First-principles data

CSi [F-43m, No. 216], Be_Si substitutional defect at a 90° Shockley partial with C core, Burgers vector 1/6⟨112⟩, line along ⟨110⟩, glide plane (111), core structure: glide set, with the double-period reconstruction, one defect per 12.3 Å of line by HSE06 on r²SCAN geometries (remark: the same calculation in r2SCAN missed its lab check in Si) -> defect–dislocation interaction energy, attraction counted as positive, Fermi energy 0.55 eV above the valence band edge 1.83 eV, defect–dislocation interaction energy, attraction counted as positive, Fermi energy 2.23 eV above the valence band edge 0.37 eV